Computed values

Within ωB97M-V//r²SCAN+rVV10, the reaction O-Zr(NMe2)3* + H2O + H2O → O-Zr(NMe2)2(OH)* + HNMe2 + H2O (co-reactant's ligand exchange; following O-H* + Zr(NMe2)4 → O-Zr(NMe2)3* + HNMe2; the grafted Zr is bonded to one O and one OH of the surface) on α-cristobalite SiO2(101) with 4.9 single silanols per nm² (1.63 nm² cell) (remark: r2SCAN+rVV10 missed its lab check on barriers; a barrierless path may exist) is found to have a barrier height referenced to the adsorbed state of 0.36 eV, a ΔE‡ measured from the infinitely separated reactants of -0.96 eV, a reverse activation energy from the adsorbed products of 0.77 eV and a max(Ej − Ei) over all states i and later states j of the reaction path, including the desorbed state of 1.11 eV.

The etch step Cl2(g) → Cl (held as an anion, near the surface but with no covalent bond to it) + Cl (on its neighbour Si and a further Si), with the surface's Si-Si parted (the first reaction of Cl2 near the Si-Si back bond of (*Si)3SiCl) on Si(111), with one Cl on each top Si atom (1.15 nm² cell) was studied in RPBE//r²SCAN+rVV10 (remark: r2SCAN+rVV10 missed its lab check on barriers; another bond may react more easily), where its E(TS) − E(adsorbed state) equals 2.34 eV, its relative energy of the transition state, with the separated reactants as zero equals 2.41 eV, its activation energy of the reverse reaction equals 0.11 eV and its effective barrier, defined as the largest rise from any state to a later state equals 2.41 eV.